First-principles data

the Boltzmann equation for a metal (r2SCAN, scaled by Ziman's formula, with PBEsol's spin-orbit correction) predicts that tetragonal Hf2HgPd3 in P4mm has a phonon-limited resistivity at 77 K from the Ziman formula (r2SCAN, including any spin-orbit correction) of 4.10 μΩ·cm.
the Boltzmann equation for a metal (r2SCAN, scaled by Ziman's formula, with PBEsol's spin-orbit correction) gives Th2Cu2Sn in Cmmm a phonon-limited resistivity at 77 K from the Ziman formula (r2SCAN, including any spin-orbit correction) of 11.48 μΩ·cm.